Calculations on Zn3Al2S5Se (space group R3, no. 146) with DFT (PBEsol) yield an ε(0) of 8.7. Calculations on Cu5Pb (space group R32) with SevenNet-0 (machine-learned potential) (remark: without LO-TO splitting) yield a highest Γ-point phonon frequency of 200 cm^-1. Calculations on Mg6In2C (space group P4/mmm, no. 123) with r2SCAN meta-GGA yield an enthalpy of formation of -0.05 eV/atom. Calculations on Sn2Cd2SSe3 (space group R3m, no. 160) with r2SCAN meta-GGA (remark: without LO-TO splitting) yield a highest Γ-point phonon frequency of 211 cm^-1. Calculations on AgGa2BiTe2 (space group I-4m2) with rMGGAC yield a theoretical band gap E_g of 0.52 eV. Calculations on GaRh3 (space group I4/mmm, no. 139) with DFT (PBEsol) yield a phonon-induced electrical resistivity parallel to the basal plane at 300 K of 26.91 μΩ·cm, a phonon-limited resistivity along the c axis at 300 K of 41.72 μΩ·cm, an electron-phonon interaction constant lambda of 0.233 and an electron mean free path (EMFP) at 300 K of 7.147 nm. Calculations on GeSnS2Se2 (space group Cm, no. 8) with TASK yield a theoretical band gap E_g of 1.10 eV. With HSE06 hybrid DFT, we obtain for V2N (space group Pnnm, no. 58) (remark: without LO-TO splitting) a highest Γ-point phonon frequency of 684 cm^-1. With DFT (PBEsol), we obtain for Pt5InP (space group P4/mmm) a density of states N(E) averaged over approximately E_F ± 0.2 eV of 0.181 states/eV per atom. Calculations on MnGaGe (space group P4/nmm) (-0.8% uniaxial strain along [100]) with r2SCAN meta-GGA yield a V/N of 15.7 Å3/atom. With HSE06 hybrid DFT, we obtain for NbAl5 (space group Amm2, no. 38) a V/N of 16.3 Å3/atom. Calculations on In5GaP5Sb (space group Pmm2, no. 25) with GFN1-xTB (tight binding) yield a V/N of 26.7 Å3/atom.